Computed values

PBE+U run on Fe2KF5 (C2/c) finished: net magnetic moment μ = 0.0 μB/atom